Computed values

In2AlNAs2 in I-4m2, +1% biaxial strain in the (001) plane, other dimensions held; MS1; elastic strain energy: 2.059 meV/atom; average in-plane stress (tensile positive): 1.728 GPa
alpha-VSr₂O₄ in #139, +3% biaxial strain in the (001) plane, other dimensions held; PET-OMat-S (machine-learned potential); elastic strain energy: 17.88 meV/atom; average in-plane stress (tensile positive): 6.358 GPa